## InGaZnO4 in a low-density amorphous state at 5.24 g/cm³, O atom (bonded to 2 Ga and 1 Zn; 2.96 Å from the defect) at an O vacancy (charge 0; the missing O was bonded to 2 In and 2 Zn; nearest metals In at 1.8 Å, In at 2.2 Å, Zn at 2.5 Å and Zn at 2.6 Å)
HSE06 on r²SCAN geometries results
remark: such values missed their lab check; a learned potential made the glass
quadrupole coupling C_Q of ¹⁷O: 4.11 MHz